First-principles data

| compound | symmetry | functional | N(E) within ~0.4 eV of EF [states/eV per atom] | near-EF spin polarization [%] | largest local spin magnetic moment μ_spin [μB] | experiment |
|---|---|---|---|---|---|---|
| CoPd3 | P4/mmm | DFT (PBEsol) | 1.159 | -41.39 | 2.059 | CoPd3 (phase not stated): ordered moment 2 μB (for Co, neutron diffraction) |